DFT results

At the HSE06 level, a neutral Cu-on-Al antisite defect in Zr-Cu-Al compound ZrCuAl2 in C2/m (supercell size: 36 atoms, reference: pure elements) (remark: doubtful: it includes the strain energy of another functional's geometry) shows a defect formation enthalpy ΔHf of 0.61 eV.

At the r2SCAN+SOC level, the (11-20) surface of CdInAsS in R3m (12.7 Å film) shows an ionization energy of 5.50 eV.

At the r2SCAN level, MgCd2STe2 in P3m1 shows an atomic volume of 31.3 Å³ per atom.

According to HSE06, the (010) surface of Pb4SnS3Se2 in Cm (4.2 Å film) has a calculated Eg of 2.16 eV.

According to r2SCAN, a neutral Au vacancy (site 5 of 7) in Au-Cu compound Au13Cu3 in Amm2 (supercell size: 32 atoms) has a N(E) within ~0.4 eV of EF of 0.265 states/eV per atom.

At the r2SCAN+SOC level, a (100)-oriented surface of Nb-Pd compound Nb5Pd2 in I4/mmm (thickness t = 8.2 Å) (remark: doubtful: it includes the strain energy of another functional's geometry) shows a specific surface energy of 2.46 J m⁻².

According to HSE06, substitutional Sb on the Ge site in KGeH3 in Pm (on 1 of 6 sublattice sites) has an energy of substitution of 1.87 eV.

At the HSE06 level, a (10-10)-oriented surface of NaIrS2 (sodium iridium sulfide) in P-3m1 (thickness t = 6.3 Å) shows a calculated Eg (direct) of 1.108 eV.

At the HSE06 level, a slab model of the (100) surface of Zr2Ge (zirconium germanide) (approx. thickness 10 Å, Sc instead of the outermost Zr) shows an E_vac − EF of 3.39 eV.

At the HSEsol level, MoWO6 in P4mm shows a calculated maximum gap around the Fermi energy of 1.067 eV and a calculated E_LUMO − E_HOMO of 1.067 eV.

According to HSE06, a neutral B vacancy (next to 3 Fe and 6 Ni) in FeNiB (iron nickel boride) in Pmma (supercell size: 36 atoms) has a N(E) within ~0.4 eV of EF of 0.282 states/eV per atom, a DOS spin polarization near EF of -42.67 %, a M_tot per cell of 39.86 Bohr magnetons and a largest local magnetic moment (spin contribution) of 3.139 Bohr magnetons.

At the LDA level, a (100)-oriented surface of V-Ni-Ga compound V4NiGa in Cmmm (thickness t = 7.8 Å) (remark: doubtful: it includes the strain energy of another functional's geometry) shows a specific surface energy of 2.66 J m⁻².

At the r2SCAN level, the Pd-Ni-Al compound Pd4NiAl5 in P4/mmm shows an atomic volume of 13.7 Å³ per atom.

At the PET-OMat-S (machine-learned potential) level, the Pt-Ni-Al compound PtNi3Al4 in I4/mmm shows an atomic volume of 12.8 Å³ per atom.

According to HSE06, a neutral Se vacancy (site 1 of 3) in Sc6SnSe5 in C2/m (36-atom cell) has a N(E) within ~0.4 eV of EF of 0.425 states/eV per atom.

According to HSE06, a (010)-oriented surface of HfZr2MoC4 (hafnium zirconium molybdenum carbide) in C2/m (thickness t = 4.8 Å) has a N(E) within ~0.2 eV of EF of 0.273 states/eV per atom.

At the r2SCAN level, a (110)-oriented surface of V-Mn-Zn compound VMn2Zn in P4/mmm (thickness t = 8.2 Å) (remark: doubtful) shows a calculated Eg of 0.00 eV.

According to MS-PBEl, Sr2Pd2Si3Ge3 in C2 (remark: doubtful: it includes the strain energy of another functional's geometry) has a ΔH_mix relative to SrPdSi3 (I4mm) and SrPdGe3 (I4mm) of 9.707 meV/atom.

At the r2SCAN level, the Fe-Cu-Al compound Fe2CuAl3 in P4/mmm (remark: doubtful) shows an elastic stiffness coefficient c11 of 123.9 GPa, an elastic stiffness coefficient c12 of 175.7 GPa, an elastic stiffness coefficient c13 of 89.73 GPa, an elastic stiffness coefficient c33 of 233.7 GPa and an elastic stiffness coefficient c44 of 94.11 GPa.

According to r2SCAN+rVV10, a (001)-oriented surface of HfFe4Ge6 (hafnium iron germanide) in I-42m (thickness t = 8.6 Å) has a calculated Eg of 0.00 eV.

According to PBEsol, substitutional I on the S site (site 2 of 2) in Sc6Ge2PS3 in P-1 (on 1 of 9 sublattice sites) has a N(E) within ~0.4 eV of EF of 0.298 states/eV per atom.

At the r2SCAN level, a (100)-oriented surface of AuAg2SiSe4 in I-42m (thickness t = 5.8 Å) shows an average nearest-neighbour interatomic distance of 2.357 Å, a film thickness measured between the outermost atomic centers of 6.057 Å and a shortest nearest-neighbor distance of 2.236 Å.

At the r2SCAN+D3(BJ) level, the Sc-Ag-Cu compound Sc4AgCu in P4/mmm shows an E_form of -0.16 eV per atom.

At the LDA level, a neutral I vacancy (site 2 of 2) in CsAuI4O12 in C2 (supercell size: 36 atoms, reference: pure elements) (remark: doubtful: it includes the strain energy of another functional's geometry) shows a defect formation enthalpy ΔHf of 3.72 eV.